Calculated properties

BN [F-43m], interstitial H next to interstitial H, charge +1, spin 1/2, about C3v symmetry, nucleus: B with 2 H at 1.31 to 1.42 Å and 3 N at 1.50 to 1.51 Å, 1.31 Å from the atom with the most spin by PBEsol on HSE06 geometries (remark: this charge is never the stable one) -> isotropic ¹¹B hyperfine coupling a 34.0 MHz, axial ¹¹B hyperfine coupling b (A∥ = a + 2b) 24.7 MHz, quadrupole coupling eQVzz/h of ¹¹B 1.54 MHz, net spin on the atom (in its Voronoi cell) 0.139 electrons